bare Co(0001), ordered monolayer of the alkyne C10H18 (R-C≡CH → RCC* + ½ H2, R = octyl), 5.44 molecules per nm², 2 per cell / r2SCAN+rVV10 on rev-vdW-DF2 geometries (remark: not checked against measurements; uncertain by about 0.2 μB) / change in the ferromagnetic slab's spin moment on coating: -0.5 μB per molecule